With LAK on r2SCAN geometries, we obtain for an O atom (bonded to 2 In, 1 Ga and 1 Zn; 2.78 Å from the defect) at an O vacancy holding one H (charge +1; as H on metal; the missing O was bonded to 1 In, 1 Ga and 2 Zn; nearest metals Zn at 1.6 Å, In at 2.0 Å, Ga at 2.5 Å, Zn at 3.1 Å and Zn at 3.3 Å) in non-crystalline In–Ga–Zn oxide with [In]:[Ga]:[Zn] = 1:1:2 (remark: such values missed their lab check; a learned potential made the glass; includes a lasting rearrangement of the glass) a quadrupole coupling C_Q of ¹⁷O of 3.68 MHz.
Calculations on Cu(hfac)2 adsorbed on Al-terminated θ-CuAl2(001) (hfac: hexafluoroacetylacetonate) with RPBE//rev-vdW-DF2 (remark: the same calculation in rev-vdW-DF2 missed its lab check on binding energies) yield a harmonic free energy of adsorption at 10 Pa (200 °C) of -1.76 eV, a harmonic free energy of adsorption at 10 Pa (300 °C) of -1.43 eV and a harmonic free energy of adsorption at 10 Pa (400 °C) of -1.10 eV.
Calculations on the Ag_{Si} defect in 4H-CSi (#186) (at a hexagonal (h) Si lattice site, total spin moment 3 μB in the 0 charge state and 2 μB in the -1 charge state) with DD-r2SCAN (remark: the spin is unsure) yield a mass-weighted displacement ΔQ between the charge states (0/-1) of 0.76 amu^½ Å and a largest displacement of an atom between the charge states (0/-1) of 0.04 Å.
With PBE0-D3(BJ) on r2SCAN+rVV10 geometries, we obtain for the reaction Si-O + H2O → Si-OH + H-O of one molecule with one Si-O bond in BPSG with an atomic ratio B:P:Si = 3:2:14 (modeled as Si28B6P4O75) (mean from a sample of 3 typical bonds) (remark: barely checked against measurements; the glass is a bond-switching model; probably about 0.2 eV too low, to judge by coupled cluster on molecules; at some sites a higher saddle may lie on the way; at some sites it includes the molecule's move from another atom, where it may react more easily) an activation barrier (from the molecule's lowest state beside the bond) of 1.85 eV.
Calculations on Y on Mo's site in 2H-MoS2 (P63/mmc) with HSE06 yield a distance from the Y atom to its nearest neighbour, S (charge -1) of 2.56 Å and a displacement of the Y atom from the lattice site (charge -1) of 0.02 Å.
Calculations on the reaction HiPr-amd* → iPr-amd* + H* on Co(0001) (HiPr-amd: N,N'-diisopropylacetamidine, iPr-amd: N,N'-diisopropylacetamidinate) with rev-vdW-DF2 (remark: this method missed its lab check) yield an activation barrier from the adsorbed reactant of 0.76 eV and an energy of the transition state relative to the gas-phase reactant of -0.74 eV.
With r2SCAN-D4//ωB97X-D3(BJ), we obtain for the gas-phase dissociative ionization e⁻ + ZnMe(OEt) → Zn(OEt) + CH3⁺ + 2 e⁻ (remark: not checked against measurements) a thermochemical threshold energy at 0 K of 13.15 eV.
With LAK on r2SCAN geometries, we obtain for an In atom (bonded to 5 O at 2.05 to 2.22 Å) (the lower in coupling of 2 such) in InGaZnO4 in a low-density amorphous state at 5.53 g/cm³ (defect-free, melt-quenched sample 1) (remark: such values missed their lab check, which had only other elements; a learned potential made the glass) a quadrupole coupling C_Q of ¹¹⁵In of -199 MHz.